According to HSE06 hybrid DFT, LaAuCdAs2 in P3m1 (remark: doubtful) has a calculated VBM–CBM gap of 0.4 eV.
At the r2SCAN+D3(BJ) level, Hf4ZrS9Te in P3m1 shows an average volume per atom of 23 Å³ per atom.
According to DFT-LDA, Mg2TaO3 in P-3m1 has an average DOS within approximately ±0.2 eV of the Fermi level of 0.146 states/eV per atom.
According to HSE06 hybrid DFT, Co6GaAl5 in Cmmm (-0.5% biaxial strain in the (001) plane) has an average volume per atom of 11 Å³ per atom.
According to r2SCAN meta-GGA, Ti4N3 in I4/mmm has a calculated VBM–CBM gap of 0.0 eV.
At the DFT (PBEsol) level, Pd3Ge4 in C2/m shows a heat of formation of -0.4 eV per atom.
At the HSE06 hybrid DFT level, MoCo3Si5 in I-4m2 shows a calculated VBM–CBM gap of 0.0 eV.
Experiment gives Au5Al2 (orthorhombic) at ambient pressure a density of 14.9 g/cm³. According to r2SCAN meta-GGA, Au5Al2 in I4/mmm (at 2.5 GPa) has a lattice parameter a of 3.326 angstrom, a c of 20.68 angstrom, a ρ_calc of 15.08 g cm⁻³, a ⟨d_NN⟩ of 2.741 angstrom and a mean bond length between the Au site and its 14 nearest neighbours of 2.971 angstrom.
At the HSE06 hybrid DFT level, CdZnGeSe4 in I-4 (-1.5% (001) biaxial strain) shows a calculated VBM–CBM gap of 1.9 eV.
At the rMGGAC level, Ga2TeS in R3m shows an electron effective mass m* of 0.26 m_e.
At the DFT (PBEsol) level, Fe3CoMnNi in P4mm (ε_biax = +1.6% in the (001) plane, all other strains zero) (remark: doubtful) shows a total energy per atom referenced to zero strain of 6.262 meV per atom.
According to HSE06 hybrid DFT, CaTi2O4-type magnesium aluminate has a calculated VBM–CBM gap of 7.1 eV.